Simulation summary

In experiments on GeSb2Te4 (layered tetradymite-like, R-3m), the formation enthalpy is -79.14 kJ/mol (298 K, silver-saturated, extrapolated from 455-505 K, EMF of galvanic cells).
Task: estimate the PET-OMat-S (machine-learned potential) result for GeSb2Te4 (R3m) (remark: doubtful: it includes the strain energy of another functional's geometry).
Answer: formation energy per atom -0.11 eV/atom

Task: estimate the MACE-MPA-0 (machine-learned potential) result for Hf2Ni2Al (P4/mbm, #127).
Answer: formation energy per atom -0.58 eV/atom

Task: estimate the PET-OMat-S+D3(BJ) (machine-learned potential) result for a sheet of In5GaTe6.
Answer: formation energy per atom -0.21 eV/atom

Task: estimate the MACE-MPA-0 (machine-learned potential) result for SrCaHf2O6 (I-42m, #121).
Answer: formation energy per atom -3.53 eV/atom

Task: estimate the PBE+D3 result for In2Ga2AsPSb2 (Cm, #8) (remark: doubtful: it includes the strain energy of another functional's geometry).
Answer: formation energy per atom -0.14 eV/atom

Task: estimate the PBE result for Ag3Cl2F (I4/mmm, #139).
Answer: formation energy per atom -0.71 eV/atom

Task: estimate the PBEsol result for Mn2IrPt (C2/m, #12) (remark: not the ground state).
Answer: formation energy per atom -0.15 eV/atom

Task: estimate the MACE-MPA-0 (machine-learned potential) result for LuAlGa2O6 (Cm, #8) (remark: doubtful).
Answer: formation energy per atom -2.69 eV/atom

Q: What does r2SCAN give for AlGa7As4Sb4 (P3m1)?
A: The formation energy per atom is -0.30 eV/atom.

Q: What does SCAN give for Cd2Hg2SeTe3 (Cm, #8) (remark: doubtful: it includes the strain energy of another functional's geometry)?
A: The formation energy per atom is -0.33 eV/atom.

Task: estimate the MS2 result for Hf2NbWO8 (P1, #1) (remark: doubtful: it includes the strain energy of another functional's geometry).
Answer: formation energy per atom -2.85 eV/atom

Q: What does r2SCAN+D3(BJ) give for W2Mo2S7Se (P3m1, #156)?
A: The formation energy per atom is -0.97 eV/atom.